- diamond-cubic Ge (Fd-3m), Ga on Ge's site next to interstitial H, at the measured lattice, charge 0: r²SCAN (remark: such values missed their lab check; one k-point can split like atoms by about 0.3 eV) ΔE_B(Ge 2p) relative to the perfect crystal (initial state, mean of 2 atoms 4.4 Å from the defect centre) -0.07 eV